Simulation summary

Q: What does DD-PBE0 on HSE06 geometries give for a vacancy of B in BN (space group F-43m) (charge -1, spin 1, about Cs symmetry, nucleus: N with 3 B at 1.51 to 1.52 Å, with the most spin, mean of 2 alike)?
A: The ¹⁴N isotropic hyperfine coupling constant is 26.5 MHz, the ¹⁴N anisotropic hyperfine constant b (A∥ = a + 2b) is 16.3 MHz, the ¹⁴N nuclear quadrupole coupling constant is 2.14 MHz and the Voronoi atomic spin population ρ is 0.610 electrons.